DFT (LDA) predicts that a neutral Al vacancy in AlSb [F-43m] (32-atom cell, Sb-rich) has a defect formation energy of 2.5 eV.
revPBE+D3(BJ) predicts that the (100) surface of GaAl4P5 [I-4m2] (5.8 Å film) has a CBM depth below vacuum of 5.0 eV.
PET-OMAD-S (machine-learned potential) gives a sheet of BiSb3Te2Se4 a formation energy of -0.2 eV/atom.
DFT-PBEsol predicts that neutral V(N) (site 1 of 3) in GaAl5N6 [P31m] (36-atom cell) (remark: doubtful: the moment doesn't fit the electron count, so bands are partly filled on this k-mesh) has a total magnetic moment per cell of 0.851 μB and a maximum spin magnetic moment on a single atom of 0.159 μB.